Calculated properties

Crystal; System; Method; Remark; Result
bare Cu(111); "reaction [C2H3O2]* + Hf(MeCp)2Me(OMe) → Me* + [C2H3O2]Hf(MeCp)2(OMe)* (Hf(MeCp)2Me(OMe) = methoxo(methyl)bis(methylcyclopentadienyl)hafnium) at a full inhibitor layer of acetic acid (bound by AcOH → C2H3O2* + ½ H2; 6.7 per nm²), 1.48 nm² cell, gas at 10 Pa"; transition-state theory on optB88-vdW//r2SCAN+rVV10; "not checked against measurements; a higher saddle may lie on the way; an unconfirmed saddle; with estimated vibrations"; "Arrhenius parameter E_a for the rate constant from the adsorbed state at 250 °C 2.45 eV; log10 of the forward rate constant from the adsorbed state (s⁻¹) at 250 °C -12.0; log10 of the reaction probability per surface collision at 250 °C -24.2"
clean Ru(0001) surface; "reaction Hf(NEtMe)4 → C12H31HfN4* + H* (by C-H scission; Hf(NEtMe)4 = tetrakis(ethylmethylamido)hafnium) at a full inhibitor layer of ethanol (bound by EtOH → C2H5O* + ½ H2; 5.7 per nm²), less one molecule per cell,, lateral cell area 1.57 nm², under 10 Pa of gas"; transition-state theory on optB88-vdW//r2SCAN+rVV10; "not checked against measurements; with estimated vibrations"; "Arrhenius parameter E_a for the rate constant from the adsorbed state at 250 °C 0.78 eV; log10 of the forward rate constant from the adsorbed state (s⁻¹) at 250 °C 2.2; log10 of the rate constant of the reverse reaction in s⁻¹ at 250 °C 7.1; log10 of the reaction probability per surface collision at 250 °C -9.9"
amorphous SiO2 film surface with an areal OH density of 4.1/nm²; "reaction O-H* + MoCl5 → O-MoCl4* + HCl at a full inhibitor layer of 1,3-diisopropylimidazol-2-ylidene (bound by IiPr + H* → C9H17N2*; 0.7 per nm²), lateral cell area 1.45 nm², under 10 Pa of gas"; transition-state theory on HSE06-D3(BJ)//r2SCAN+rVV10; "not checked against measurements; an unconfirmed saddle; one patch of a glass that a learned potential made; the slab has a lower form; with estimated vibrations"; "Arrhenius parameter E_a for the rate constant from the adsorbed state at 400 °C 1.99 eV; log10 of the forward rate constant from the adsorbed state (s⁻¹) at 400 °C -1.7; log10 of the rate constant of the reverse reaction in s⁻¹ at 400 °C 2.2; log10 of the reaction probability per surface collision at 400 °C -3.1"
clean W(110) surface; "reaction Ta(NMe2)5 → Ta(NMe2)4* + NMe2* (Ta(NMe2)5 = pentakis(dimethylamido)tantalum) at a full inhibitor layer of butanethiol (bound by BuSH → C4H9* + S* + ½ H2; 2.7 per nm²), less one molecule per cell,, lateral cell area 1.48 nm², under 10 Pa of gas"; transition-state theory on r2SCAN+rVV10; "not checked against measurements; from a constrained structure, not a true saddle; the inhibitors move aside, over an unknown barrier; with estimated vibrations"; "Arrhenius parameter E_a for the rate constant from the adsorbed state at 250 °C 1.11 eV; log10 of the pre-exponential factor for the reaction from the adsorbed state in s⁻¹ at 250 °C 9.6; log10 of the forward rate constant from the adsorbed state (s⁻¹) at 250 °C -1.1; log10(r_fwd / s⁻¹) per site at 250 °C, reverse reaction neglected -5.9"
clean Mo(110) surface; "reaction Ru(EtCp)2 → C14H17Ru* + H* (by C-H scission; Ru(EtCp)2 = bis(ethylcyclopentadienyl)ruthenium), lateral cell area 1.12 nm², under 10 Pa of gas"; transition-state theory on rev-vdW-DF2//r2SCAN+rVV10; "this method missed its lab check on sticking probabilities; crowded by its periodic images; the adsorbed molecule has a nearly broken bond"; "Arrhenius parameter E_a for the rate constant from the adsorbed state at 250 °C 0.28 eV; log10 of the forward rate constant from the adsorbed state (s⁻¹) at 250 °C 10.8"
a-Si3N4 with 4.3 NH2/nm² and 4.3 NH/nm²; reaction N-H* + WCl5 → N-WCl4* + HCl, lateral cell area 1.16 nm², under 10 Pa of gas; transition-state theory on HSE06-D3(BJ)//r2SCAN+rVV10; "r2SCAN+rVV10 missed its lab check on sticking probabilities; includes a surface proton's move; its edge-sharing tetrahedra may be unusually reactive; one patch of a glass that a learned potential made; other bonds change too; the slab has a lower form"; "Arrhenius parameter E_a for the rate constant from the adsorbed state at 250 °C 0.79 eV; log10 of the forward rate constant from the adsorbed state (s⁻¹) at 250 °C 5.3"
amorphous HfO2 with 6.7 OH per nm²; "reaction [C6H13S]* + HfCl4 → Cl* + [C6H13S]HfCl3 at a full inhibitor layer of hexanethiol (bound by HexSH + OH* → C6H13S* + H2O; 4.2 per nm²), 1.19 nm² cell, gas at 10 Pa"; transition-state theory on rev-vdW-DF2//r2SCAN+rVV10; "not checked against measurements; from a constrained structure, not a true saddle; one patch of a glass that a learned potential made; the top may be a constrained point on the way into the layer; with estimated vibrations"; "Arrhenius parameter E_a for the rate constant from the adsorbed state at 250 °C 0.75 eV; log10 of the forward rate constant from the adsorbed state (s⁻¹) at 250 °C 5.9; log10 of the reaction probability per surface collision at 250 °C -8.7"
amorphous Al2O3 film surface with an areal OH density of 7.2/nm²; "reaction O-H* + GaMe3 → O-GaMe2* + CH4 (GaMe3 = trimethylgallium) at a full inhibitor layer of aniline (bound by aniline + OH* → C6H6N* + H2O; 4.5 per nm²), lateral cell area 1.11 nm², under 10 Pa of gas"; transition-state theory on HSE06-D3(BJ)//r2SCAN+rVV10; "not checked against measurements; one patch of a glass that a learned potential made; the slab has a lower form; with estimated vibrations"; "Arrhenius parameter E_a for the rate constant from the adsorbed state at 250 °C 1.47 eV; log10 of the forward rate constant from the adsorbed state (s⁻¹) at 250 °C -5.6; log10 of the rate constant of the reverse reaction in s⁻¹ at 250 °C 2.6; log10 of the reaction probability per surface collision at 250 °C -18.6"
(0001) face of 4H-SiC with a single OH on every outermost silicon; reaction O-H* + MoCl5 → O-MoCl4* + HCl, lateral cell area 0.98 nm², under 10 Pa of gas; transition-state theory on HSE06-D3(BJ)//r2SCAN+rVV10; "r2SCAN+rVV10 missed its lab check on sticking probabilities; a higher saddle may lie on the way; on the hexagonally stacked one of this polytype's two terraces"; "Arrhenius parameter E_a for the rate constant from the adsorbed state at 250 °C 0.56 eV; log10 of the forward rate constant from the adsorbed state (s⁻¹) at 250 °C 5.1; log10 of the rate constant of the reverse reaction in s⁻¹ at 250 °C 2.9; log10 of the reaction probability per surface collision at 250 °C -7.0"
bare (100) face of TiN; reaction thiophene → C4H4S* (with its ring open), lateral cell area 1.16 nm², under 10 Pa of gas; transition-state theory on r2SCAN+rVV10; this method missed its lab check on sticking probabilities; "Arrhenius parameter E_a for the rate constant from the adsorbed state at 250 °C 0.89 eV; log10 of the pre-exponential factor for the reaction from the adsorbed state in s⁻¹ at 250 °C 13.7; log10 of the forward rate constant from the adsorbed state (s⁻¹) at 250 °C 5.1; log10 of the rate constant of the reverse reaction in s⁻¹ at 250 °C 8.0; log10(r_fwd / s⁻¹) per site at 250 °C, reverse reaction neglected 3.3"
amorphous TiO2 film surface with an areal OH density of 4.1/nm²; "reaction [C2H3O2]* + Hf(NMe2)4 → NMe2* + [C2H3O2]Hf(NMe2)3* (Hf(NMe2)4 = tetrakis(dimethylamido)hafnium) at a full inhibitor layer of acetic acid (bound by AcOH + OH* → C2H3O2* + H2O; 4.1 per nm²), lateral cell area 1.46 nm², under 10 Pa of gas"; transition-state theory on HSE06-D3(BJ)//r2SCAN+rVV10; "not checked against measurements; a higher saddle may lie on the way; an unconfirmed saddle; one patch of a glass that a learned potential made; with estimated vibrations"; "Arrhenius parameter E_a for the rate constant from the adsorbed state at 250 °C 0.73 eV; log10 of the forward rate constant from the adsorbed state (s⁻¹) at 250 °C 6.0; log10(r_fwd / s⁻¹) per site at 250 °C, reverse reaction neglected -3.2"
clean Ge(100)-p(2×2) with buckled dimers; reaction PH3 → PH2* + H*, lateral cell area 1.28 nm², under 10 Pa of gas; transition-state theory on rev-vdW-DF2//r2SCAN+rVV10; "this method missed its lab check on sticking probabilities; a lower path may exist"; "Arrhenius parameter E_a for the rate constant from the adsorbed state at 250 °C 0.53 eV; log10 of the forward rate constant from the adsorbed state (s⁻¹) at 250 °C 7.1; log10 of the rate constant of the reverse reaction in s⁻¹ at 250 °C 4.8; log10(r_fwd / s⁻¹) per site at 250 °C, reverse reaction neglected 3.1"